{"compound": "ordered Mg0.25Hg0.75Te", "space_group": "P-43m, #215", "method": "r²SCAN+rVV10", "rigidity modulus [GPa]": 13, "Young's modulus [GPa]": 36}
{"compound": "Hg2PoS", "space_group": "I-42d, #122", "system": "start: HSE06", "method": "G0W0@HSE06 with spin-orbit coupling", "energy margin of the topological classification (G0W0) [eV]": 0.28, "E_inv (G0W0, negative for inverted bands) [eV]": -1.31, "lasting inversion energy from one-shot GW [eV]": 0.00}
{"compound": "NiInC", "space_group": "Pm, #6", "method": "DFT-r2SCAN", "formation enthalpy [eV atom⁻¹]": -0.1}
{"compound": "YBeO2F", "space_group": "Pnma", "method": "DFT-r2SCAN", "crystal density [g cm⁻³]": 4.14, "E_hull (compound itself excluded from the hull) [meV/atom]": 359, "crystal binding energy relative to isolated atoms [eV atom⁻¹]": 6.25}
{"compound": "pyrochlore Gd2Mn2O7", "system": "couplings: orders-hse06, transition: Curie, tesla: 5", "method": "HSE06 fit to orders, Monte Carlo", "Curie point from an HSE06 fit to magnetic orderings [K]": 65}
{"compound": "Na2Ni3Mn2Sn2O10", "space_group": "P-1, #2", "method": "PBE0", "calculated band gap [eV]": 4.0}
{"compound": "KMn3CuAs3", "space_group": "P4mm, #99", "method": "DFT-r2SCAN", "net magnetization [μB/atom]": 0.0}
{"compound": "ScFe2Si2", "space_group": "Pbcm", "method": "DFT-r2SCAN", "crystal density [g cm⁻³]": 5.37, "E_hull (compound itself excluded from the hull) [meV/atom]": -45, "crystal binding energy relative to isolated atoms [eV atom⁻¹]": 5.11}
{"compound": "(0001)-oriented 1T-SnSe2 surface", "method": "r²SCAN+rVV10", "surface energy per unit area [J m-2]": 0.1}
{"compound": "CoRu34O2", "space_group": "P-3m1, #164", "method": "DFT-r2SCAN", "calculated band gap [eV]": 0.0}
{"compound": "TiMnAuP", "space_group": "P4/mmm, #123", "method": "r²SCAN+rVV10", "crystal density [g cm⁻³]": 8.71, "E_hull (compound itself excluded from the hull) [meV/atom]": 364, "crystal binding energy relative to isolated atoms [eV atom⁻¹]": 4.42, "DOS at the Fermi level [per eV per atom]": 0.58}
{"compound": "Mg7Mn5V4O16", "space_group": "P4mm, #99", "method": "r²SCAN+U", "crystal density [g cm⁻³]": 4.67, "E_hull (compound itself excluded from the hull) [meV/atom]": 52}